Computed values

BH* → B* + H* on Mo(110) by rev-vdW-DF2 (remark: this method missed its lab check) -> E_TS − E_IS, with the adsorbed reactant as initial state 0.42 eV
elementary step MoOCl2* → MoOCl* + Cl* on Si-terminated MoSi2(10-11) (hexagonal phase) by optB88-vdW//rev-vdW-DF2 (remark: the same calculation in rev-vdW-DF2 missed its lab check) -> E_TS − E_IS, with the adsorbed reactant as initial state 0.94 eV
the reaction RhO(EtCp)* → Rh(EtCp)* + O* on Rh(211) by r2SCAN+rVV10//rev-vdW-DF2 (remark: the same calculation in rev-vdW-DF2 missed its lab check; a bond is so stretched that an adsorbate may be little more than its pieces; the barrier may be far too high, as the path may not begin at the reactant's lowest pose; the slab's lower magnetic state isn't used) -> E_TS − E_IS, with the adsorbed reactant as initial state 0.58 eV
dissociation of adsorbed BHOC(CH3)(CHC(CH3)(O)) into acac* and BH* on Ru(0001), acac: acetylacetonate by RPBE//rev-vdW-DF2 -> E_TS − E_IS, with the adsorbed reactant as initial state 1.43 eV